Q: What does r²SCAN + one-dimensional multiphonon theory with HSE06 coupling give for an iron substitutional on aluminum in rhombohedral LaAlO3 (space group R-3c, No. 167) (spin-polarized, total moment 5 μB at charge state 0 and 4 μB at charge state -1) (remark: from an extrapolated curve; other routes probably dominate; depends on where the coupling is taken; such values missed their lab check badly, and real capture can be far faster)?
A: The direct multiphonon electron capture cross-section at 300 K, charge state 0 is 1e-17 cm².

Q: What does HISS + one-dimensional multiphonon theory with HSE06 coupling give for a copper substitutional on boron in c-BN (overall spin moment 2 μB when the defect charge is 0, 1 μB when it is -1, metastable arrangement when it is 0) (remark: the carrier changes its orbital on the way; from an extrapolated curve; other routes probably dominate; such values missed their lab check badly, and real capture can be far faster)?
A: The hole capture cross section by direct multiphonon emission at 300 K for the defect in charge state -1 is 3.3e-20 cm².

Q: What does r²SCAN + one-dimensional multiphonon theory with HSE06 coupling give for a carbon interstitial defect in m-ZrO2 (overall spin moment 1 μB when the defect charge is -1, 0 μB when it is -2, metastable arrangement when it is -2) (remark: one charge is never the lowest (negative U); the host also self-traps holes; other routes probably dominate; such values missed their lab check badly, and real capture can be far faster)?
A: The hole capture cross section by direct multiphonon emission at 300 K for the defect in charge state -2 is 2.1e-20 cm².

Q: What does r²SCAN + one-dimensional multiphonon theory with HSE06 coupling give for a defect pair of a phosphorus substitutional on silicon and a phosphorus substitutional on silicon in α-quartz SiO2 (space group P3221, No. 154) (spin-polarized, total moment 0 μB at charge state +2 and 1 μB at charge state +1) (remark: one charge is never the lowest (negative U); the pair isn't bound at some charges; one vibration describes it poorly; the carrier changes its orbital on the way; from an extrapolated curve; near or past the s-wave limit, so it only shows fast capture; such values missed their lab check badly, and real capture can be far faster)?
A: The direct multiphonon electron capture cross-section at 300 K, charge state +2 is 4.5e-13 cm².

Task: estimate the HISS + one-dimensional multiphonon theory with HSE06 coupling result for a defect pair of an oxygen substitutional on nitrogen and a hydrogen interstitial defect in alpha-GaN (overall spin moment 0 μB when the defect charge is +2, 1 μB when it is +1, metastable arrangement when it is +2) (remark: one charge is never the lowest (negative U); the pair isn't bound at some charges; from an extrapolated curve; near or past the s-wave limit, so it only shows fast capture; such values missed their lab check badly, and real capture can be far faster).
Answer: direct multiphonon electron capture cross-section at 300 K, charge state +2 6.4e-13 cm²

Q: What does DD-r²SCAN + one-dimensional multiphonon theory with HSE06 coupling give for a carbon substitutional on oxygen in rutile SnO2 (space group P42/mnm, No. 136) (magnetic moment 0 μB in charge state +4 and 1 μB in charge state +3, metastable configuration in charge states +4 and +3) (remark: it has rearranged away from the named sites; one charge is never the lowest (negative U); the same atoms are lower as another defect; an unsure charge correction; from an extrapolated curve; such values missed their lab check badly, and real capture can be far faster)?
A: The direct multiphonon electron capture cross-section at 300 K, charge state +4 is 1.1e-13 cm².

Task: estimate the DD-r²SCAN + one-dimensional multiphonon theory with HSE06 coupling result for a calcium substitutional on gallium in monoclinic Ga2O3 (6-coordinate Ga site, mean Ga–O bond length 2.00 Å, spin-only moments 2 μB (charge +1) and 1 μB (charge 0), charge 0 in a higher-lying local minimum) (remark: the carrier changes its orbital on the way; the host also self-traps holes; from an extrapolated curve; near or past the s-wave limit, so it only shows fast capture; such values missed their lab check badly, and real capture can be far faster).
Answer: hole capture cross section by direct multiphonon emission at 300 K for the defect in charge state 0 1.9e-14 cm²

Task: estimate the DD-r²SCAN + one-dimensional multiphonon theory with HSE06 coupling result for a tantalum interstitial defect in beta-Si3N4 (space group P63/m, No. 176) (spin-polarized, total moment 2 μB at charge state +3 and 3 μB at charge state +2) (remark: the repulsion is overstated; such values missed their lab check badly, and real capture can be far faster).
Answer: hole capture cross section by direct multiphonon emission at 300 K for the defect in charge state +2 5.3e-24 cm²

Task: estimate the HISS + one-dimensional multiphonon theory with HSE06 coupling result for a vanadium substitutional on silicon in sinoite (Si2N2O) (spin-polarized, total moment 1 μB at charge state 0 and 2 μB at charge state -1) (remark: other routes probably dominate; such values missed their lab check badly, and real capture can be far faster).
Answer: hole capture cross section by direct multiphonon emission at 300 K for the defect in charge state -1 1.7e-22 cm²

Task: estimate the HISS + one-dimensional multiphonon theory with HSE06 coupling result for a defect pair of a boron substitutional on silicon and a magnesium substitutional on silicon in 4H-SiC (kk configuration on Si sites, total magnetic moment 2 μ_B for q = -1 and 1 μ_B for q = -2) (remark: the spin is unsure; from an extrapolated curve; other routes probably dominate; such values missed their lab check badly, and real capture can be far faster).
Answer: hole capture cross section by direct multiphonon emission at 300 K for the defect in charge state -2 1e-15 cm²

Q: What does DD-r²SCAN + one-dimensional multiphonon theory with HSE06 coupling give for a defect pair of a gallium substitutional on indium and an indium vacancy in bixbyite In2O3 (space group Ia-3, No. 206) (In sites: CN = 6 to O, d_avg = 2.19 Å, and CN = 6 to O, d_avg = 2.19 Å, M = 1 μB (q = -2), 0 μB (q = -3), metastable at q = -3) (remark: one charge is never the lowest (negative U); the host also self-traps holes; from an extrapolated curve; other routes probably dominate; such values missed their lab check badly, and real capture can be far faster)?
A: The hole capture cross section by direct multiphonon emission at 300 K for the defect in charge state -3 is 1e-18 cm².

Task: estimate the r²SCAN + one-dimensional multiphonon theory with HSE06 coupling result for a palladium substitutional on germanium in rutile GeO2 (spin-polarized, total moment 0 μB at charge state 0 and 1 μB at charge state -1) (remark: such values missed their lab check badly, and real capture can be far faster).
Answer: direct multiphonon electron capture cross-section at 300 K, charge state 0 3.2e-17 cm²

Q: What does r²SCAN + one-dimensional multiphonon theory with HSE06 coupling give for a defect pair of a sulfur substitutional on nitrogen and an aluminum vacancy in 2H-AlN (spin-polarized, total moment 1 μB at charge state -1 and 0 μB at charge state -2) (remark: from an extrapolated curve; other routes probably dominate; such values missed their lab check badly, and real capture can be far faster)?
A: The hole capture cross section by direct multiphonon emission at 300 K for the defect in charge state -2 is 3.4e-20 cm².

Task: estimate the HISS + one-dimensional multiphonon theory with HSE06 coupling result for a defect pair of a silicon substitutional on hafnium and an oxygen vacancy in ordered Hf0.5Zr0.5O2 (space group Pc, No. 7) (at an O site coordinated by 2 Hf and 2 Zr (mean distance 2.19 Å), magnetic moment 1 μB in charge state +1 and 0 μB in charge state 0, metastable configuration in charge state 0) (remark: one charge is never the lowest (negative U); other routes probably dominate; such values missed their lab check badly, and real capture can be far faster).
Answer: direct multiphonon electron capture cross-section at 300 K, charge state +1 9.9e-16 cm²

Q: What does DD-r²SCAN + one-dimensional multiphonon theory with HSE06 coupling give for a defect pair of a substitutional gold impurity and a carbon interstitial defect in diamond cubic Si (spin-polarized, total moment 0 μB at charge state -1 and 1 μB at charge state -2) (remark: the same atoms are lower as another defect; the spin is unsure; may be a broken-symmetry spin state; such values missed their lab check badly, and real capture can be far faster)?
A: The direct multiphonon electron capture cross-section at 300 K, charge state -1 is 4.1e-17 cm².

Task: estimate the HISS + one-dimensional multiphonon theory with HSE06 coupling result for a defect pair of a lanthanum substitutional on aluminum and an oxygen vacancy in α-Al2O3 (spin-polarized, total moment 1 μB at charge state -1 and 0 μB at charge state -2) (remark: the spin is unsure; depends on where the coupling is taken; such values missed their lab check badly, and real capture can be far faster).
Answer: direct multiphonon electron capture cross-section at 300 K, charge state -1 3.5e-18 cm²

Task: estimate the HSE06 + one-dimensional multiphonon theory result for a defect pair of a silver substitutional on zinc and an oxygen vacancy in wurtzite ZnO (spin-polarized, total moment 0 μB at charge state +1 and 1 μB at charge state 0) (remark: one charge is never the lowest (negative U); other routes probably dominate; such values missed their lab check badly, and real capture can be far faster).
Answer: hole capture cross section by direct multiphonon emission at 300 K for the defect in charge state 0 1e-19 cm², hole capture cross section by direct multiphonon emission at 150 K for the defect in charge state 0 2.4e-20 cm², hole capture cross section by direct multiphonon emission at 450 K for the defect in charge state 0 2.9e-19 cm², nonradiative hole capture coefficient at 300 K, direct multiphonon emission, for a centre initially in charge state 0 9.2e-13 cm³/s and local Arrhenius activation energy of the cross-section for capturing a hole at charge 0, near 300 K 0.06 eV

Q: What does HSE06 + one-dimensional multiphonon theory give for interstitial H in Cu2O (space group Pn-3m) (net spin 1 μB at charge 0 and 0 μB at charge -1, in a metastable form at charge 0) (remark: one vibration describes it poorly; from an extrapolated curve; other routes probably dominate; such values missed their lab check badly, and real capture can be far faster)?
A: The hole capture cross section by direct multiphonon emission at 300 K for the defect in charge state -1 is 1.1e-20 cm², the hole capture cross section by direct multiphonon emission at 150 K for the defect in charge state -1 is 6.1e-21 cm², the hole capture cross section by direct multiphonon emission at 450 K for the defect in charge state -1 is 2.9e-20 cm², the nonradiative hole capture coefficient at 300 K, direct multiphonon emission, for a centre initially in charge state -1 is 9.3e-14 cm³/s and the local Arrhenius activation energy of the cross-section for capturing a hole at charge -1, near 300 K is 0.05 eV.

Task: estimate the r²SCAN + one-dimensional multiphonon theory with HSE06 coupling result for a palladium substitutional on gallium in cubic GaAs (spin-polarized, total moment 2 μB at charge state -1 and 1 μB at charge state -2) (remark: the spin is unsure; such values missed their lab check badly, and real capture can be far faster).
Answer: direct multiphonon electron capture cross-section at 300 K, charge state -1 9.8e-18 cm²

Task: estimate the HISS + one-dimensional multiphonon theory with HSE06 coupling result for C on O's site in HfO2 (space group Pca21) (on the O site with 4 Hf neighbours at a mean 2.18 Å, net spin 1 μB at charge +3 and 0 μB at charge +2) (remark: it has rearranged away from the named sites; other routes probably dominate; such values missed their lab check badly, and real capture can be far faster).
Answer: direct multiphonon electron capture cross-section at 300 K, charge state +3 4.4e-23 cm²

Q: What does HISS + one-dimensional multiphonon theory with HSE06 coupling give for a defect pair of antisite gallium on the zinc sublattice and antisite zinc on the gallium sublattice in InGaZnO4 (space group P2/m, No. 10) (cation-ordered structure, total magnetic moment 1 μB for q = +1 and 0 μB for q = 0, metastable configuration at q = 0) (remark: the carrier changes its orbital on the way; from an extrapolated curve; such values missed their lab check badly, and real capture can be far faster)?
A: The hole capture cross section by direct multiphonon emission at 300 K for the defect in charge state 0 is 2e-15 cm².

Q: What does HISS + one-dimensional multiphonon theory with HSE06 coupling give for a defect pair of a carbon vacancy and a hydrogen interstitial defect in C (space group Fd-3m, No. 227) (spin-polarized, total moment 2 μB at charge state -1 and 1 μB at charge state -2) (remark: from an extrapolated curve; other routes probably dominate; such values missed their lab check badly, and real capture can be far faster)?
A: The direct multiphonon electron capture cross-section at 300 K, charge state -1 is 2e-24 cm².

Task: estimate the r²SCAN + one-dimensional multiphonon theory with HSE06 coupling result for a defect pair of a substitutional sulfur impurity and a substitutional tin impurity in diamond-cubic Ge (space group Fd-3m, No. 227) (spin-polarized, total moment 0 μB at charge state +2 and 1 μB at charge state +1) (remark: depends on the cell's size; other routes probably dominate; such values missed their lab check badly, and real capture can be far faster).
Answer: hole capture cross section by direct multiphonon emission at 300 K for the defect in charge state +1 3.8e-17 cm²

Task: estimate the HISS + one-dimensional multiphonon theory with HSE06 coupling result for a zinc substitutional on yttrium in cubic Y2O3 (space group Ia-3, No. 206) (6-coordinate Y site, mean Y–O bond length 2.28 Å, spin-only moments 0 μB (charge -1) and 1 μB (charge -2)) (remark: it has rearranged away from the named sites; one charge is never the lowest (negative U); one vibration describes it poorly; from an extrapolated curve; such values missed their lab check badly, and real capture can be far faster).
Answer: direct multiphonon electron capture cross-section at 300 K, charge state -1 7.9e-22 cm²

Q: What does r²SCAN + one-dimensional multiphonon theory with HSE06 coupling give for a nitrogen substitutional on oxygen in anatase TiO2 (overall spin moment 1 μB when the defect charge is +2, 0 μB when it is +1, metastable arrangement when it is +1) (remark: one charge is never the lowest (negative U); it has rearranged away from the named sites; a lower electronic state was found; one vibration describes it poorly; the host also self-traps holes; such values missed their lab check badly, and real capture can be far faster)?
A: The hole capture cross section by direct multiphonon emission at 300 K for the defect in charge state +1 is 3.6e-19 cm².

Task: estimate the HSE06 + one-dimensional multiphonon theory result for a germanium substitutional on lanthanum in A-La2O3 (overall spin moment 1 μB when the defect charge is 0, 0 μB when it is -1, metastable arrangement when it is -1) (remark: one charge is never the lowest (negative U); one vibration describes it poorly; the host also self-traps holes; other routes probably dominate; such values missed their lab check badly, and real capture can be far faster).
Answer: hole capture cross section by direct multiphonon emission at 300 K for the defect in charge state -1 1.9e-17 cm², hole capture cross section by direct multiphonon emission at 150 K for the defect in charge state -1 3.8e-18 cm², hole capture cross section by direct multiphonon emission at 450 K for the defect in charge state -1 8.7e-17 cm², nonradiative hole capture coefficient at 300 K, direct multiphonon emission, for a centre initially in charge state -1 1.5e-10 cm³/s and local Arrhenius activation energy of the cross-section for capturing a hole at charge -1, near 300 K 0.09 eV

Q: What does HISS + one-dimensional multiphonon theory with HSE06 coupling give for a magnesium vacancy in MgO (space group Fm-3m, No. 225) (spin-polarized, total moment 3 μB at charge state +1 and 2 μB at charge state 0) (remark: the carrier changes its orbital on the way; from an extrapolated curve; such values missed their lab check badly, and real capture can be far faster)?
A: The hole capture cross section by direct multiphonon emission at 300 K for the defect in charge state 0 is 6.2e-16 cm².